Calculated properties

Within r2SCAN, cleavage through a sheet of B on N sites in the (10-10) plane of TaN (P-6m2) (WC-type structure, 2.95 B per nm² or 1 per 4 primitive cells of the plane, neutral cell, cut between atomic planes 1.70 Å apart, with N outermost on one side and Ta on the other) (remark: not checked against measurements; r2SCAN probably overstates the clean faces' magnetism; the clean faces are a reconstruction, which may need heat to form) is found to have a change in the relaxed work of separation per B atom (its segregation energy from the crystal to the new surface, negative if it embrittles) of -0.05 eV, a relative change in the relaxed work of separation (from the pure crystal's) of -0.6 % and a relaxed work of separation (both faces together) of 4.15 J/m².